Computed values

adsorbate-free GaAs(110), band of the Mo-Cl stretch of Cl bonded to Mo (one mode per cell) at the reacting site after the step MoO2Cl2 → MoO2Cl* + Cl*, 1.4 nm² cell by GGA-PBEsol (remark: the product may have lower forms) -> average length of the stretching bonds 2.229 Å
OH-terminated amorphous SiO₂ (4.1 OH nm⁻²), band of the Si-O stretch of OH bonded to Ru and Si (mixed with the Si-O stretch of OH bonded to Si; one mode per cell) at the reacting site before the step O-H* + O-Ru(C5H5)* → (O)2Ru* + CpH (earlier: RuCp2 binds at O-H and loses Cp as CpH), 1.5 nm² cell by rev-vdW-DF2 (remark: one small patch, and a learned potential made the glass) -> average length of the stretching bonds 1.651 Å
clean Mo(110), band of the C-C stretch of CH bonded to two C, Mo and Pt (mixed with the bend of CH bonded to two C and three Mo; the higher in wavenumber of 2 such; one mode per cell) at the reacting site after the step Pt(MeCp)Me3 → Pt(MeCp)Me2* + Me*, 1.1 nm² cell by GGA-PBEsol (remark: other bonds also changed, which the equation doesn't show; the product may have lower forms) -> average length of the stretching bonds 1.540 Å
β-Si₃N₄(0001) with 6.0 NH₂/nm² and 6.0 NH/nm², band of the antisymmetric Mo-Cl stretch of Cl bonded to Mo (one mode per cell) at the reacting site after the step N-MoCl4* + NH3 → N-MoCl3(NH2)* + HCl (earlier: MoCl5 binds at N-H and loses Cl as HCl; one surface proton had also moved), 1.5 nm² cell by r²SCAN+rVV10 (remark: the product may have lower forms) -> average length of the stretching bonds 2.377 Å, Cartesian interatomic force constant along the bond 7.9 eV/Å²
hydroxylated α-Al₂O₃(0001) slab bearing 15.3 bridging OH per square nanometer of surface, band of the Mo-F stretch of F bonded to Mo (one mode per cell) at the reacting site after the step O-H* + (O)2MoF4* → (O)3MoF3* + HF (earlier: MoF6 binds at O-H and loses F as HF, then the grafted group loses F as HF to another O-H), 1.4 nm² cell by GGA-PBEsol (remark: the product may have lower forms) -> average length of the stretching bonds 1.875 Å
Si₀.₅Ge₀.₅(100) with each dimer bearing OH at its Si end and H at its Ge end, on alternating sides from dimer to dimer along the row, band of the antisymmetric C-H stretch of CH3 bonded to N (the higher in wavenumber of 2 such; 3 modes per cell) at the reacting site after the step O-H* + Hf(NMe2)4 → O-Hf(NMe2)3* + HNMe2, 1.2 nm² cell by r²SCAN+rVV10 (remark: one random arrangement of the alloy; the product may have lower forms) -> average length of the stretching bonds 1.093 Å, Cartesian interatomic force constant along the bond 29.6 eV/Å²
clean Al(111), band of the symmetric C-H stretch of CH3 bonded to N (one mode per cell) at the reacting site after the step SiMe3(NMe2) → SiMe3* + NMe2*, 1.1 nm² cell by r²SCAN+rVV10 (remark: the product may have lower forms) -> average length of the stretching bonds 1.104 Å, Cartesian interatomic force constant along the bond 26.6 eV/Å²
Si(100)-(2×1), with one H on each dimer atom, band of the N-C stretch of CH3 bonded to N (one mode per cell) at the reacting site after the step Si-H* + Hf(NEtMe)4 → Si-NEtMe* + HfH(NEtMe)3, 1.2 nm² cell by r²SCAN+rVV10 (remark: the product may have lower forms) -> average length of the stretching bonds 1.456 Å, Cartesian interatomic force constant along the bond 19.9 eV/Å², portion of the band attributable to the stated motion 31 %